crystal	symmetry	case	functional	remark	result
Ti₃GaN (100)	P4/mbm, tetragonal	14.1 Å thin film	DFT (r2SCAN)	-	density of states within about 0.2 eV of the Fermi level 0.854 states/eV per atom
CaPt2GaSi	P4/nmm	(100) surface, 4.1 Å film	TM	doubtful	density of states within about 0.2 eV of the Fermi level 0.535 states/eV per atom
YRuO₃ (100)	Pnma, orthorhombic	11.6 Å thin film	DFT (PBEsol)	-	density of states within about 0.2 eV of the Fermi level 0.610 states/eV per atom; largest spin moment on one atom 0.000 μB
Ta4Ir	I4/m	(100) surface, 10.7 Å film	HLE17	-	density of states within about 0.2 eV of the Fermi level 0.931 states/eV per atom